Simulation summary

PBE gives trigonal Cu3 Fe1 S4 [P3m1, no. 156] a net magnetic moment μ of 0.00 Bohr magnetons per atom.
r2SCAN gives monoclinic Co5 H1 [C2/c, no. 15] a net magnetic moment μ of 1.42 Bohr magnetons per atom.
r2SCAN+U gives tetragonal F11 Mn3 Rb4 [P4mm, no. 99] a net magnetic moment μ of 0.22 Bohr magnetons per atom.
r2SCAN gives CuSbF6 [R-3] a net magnetic moment μ of 0.00 Bohr magnetons per atom.
PBE predicts that hexagonal Gd1 Li1 Si1 [P-62m, no. 189] has a net magnetic moment μ of 0.00 Bohr magnetons per atom.
vdW-DF-cx predicts that triclinic Al2 H8 Mg1 [P1, no. 1] has a net magnetic moment μ of 0.00 Bohr magnetons per atom.
PBE gives orthorhombic Ni1 Si3 Y1 [Cmmm, no. 65] a net magnetic moment μ of 0.00 Bohr magnetons per atom.
HSE06 gives tetragonal Cs1 Te2 Tl1 [I4/mcm, no. 140] a net magnetic moment μ of 0.00 Bohr magnetons per atom.
r2SCAN+U gives NiMn12Cl26 [P-3] a net magnetic moment μ of 1.49 Bohr magnetons per atom.
r2SCAN predicts that hexagonal Al1 B6 Nb1 Ti1 [P-6m2, no. 187] has a net magnetic moment μ of 0.00 Bohr magnetons per atom.
r2SCAN+D4 predicts that Te2IBr [C2/m] has a net magnetic moment μ of 0.00 Bohr magnetons per atom.
r2SCAN+U predicts that triclinic Fe3 O6 Ti1 [P1, no. 1] has a net magnetic moment μ of 0.00 Bohr magnetons per atom.
r2SCAN+U predicts that trigonal Mn1 O6 Ti1 U1 [P312, no. 149] has a net magnetic moment μ of 0.56 Bohr magnetons per atom.
r2SCAN+U predicts that orthorhombic Cl5 Fe1 K1 Rb1 [Pmmm, no. 47] has a net magnetic moment μ of 0.00 Bohr magnetons per atom.
r2SCAN gives monoclinic K1 Na1 O1 [C2/m, no. 12] a net magnetic moment μ of 0.00 Bohr magnetons per atom.
r2SCAN predicts that tetragonal N2 O1 Si2 [P4₂/m, no. 84] has a net magnetic moment μ of 0.00 Bohr magnetons per atom.
r2SCAN+U+rVV10 predicts that o-LuMnO₃ has a net magnetic moment μ of 0.80 Bohr magnetons per atom.
PBE gives V2MoN3 [R-3m] a net magnetic moment μ of 0.00 Bohr magnetons per atom.
HSE06 gives triclinic Cd1 Cs1 I3 [P-1, no. 2] a net magnetic moment μ of 0.00 Bohr magnetons per atom.
r2SCAN predicts that cubic Br3 Ca1 K1 [Pm-3m, no. 221] has a net magnetic moment μ of 0.00 Bohr magnetons per atom.
r2SCAN+rVV10 predicts that orthorhombic Bi1 Mn3 Na3 P2 [Pmmn, no. 59] has a net magnetic moment μ of 0.00 Bohr magnetons per atom.
r2SCAN predicts that NaV2O5 [Pmmn] has a net magnetic moment μ of 0.00 Bohr magnetons per atom.
HSE06 predicts that trigonal B2 Ba1 F2 O3 [P321, no. 150] has a net magnetic moment μ of 0.00 Bohr magnetons per atom.
r2SCAN predicts that chalcopyrite-type ZnGeP₂ has a net magnetic moment μ of 0.00 Bohr magnetons per atom.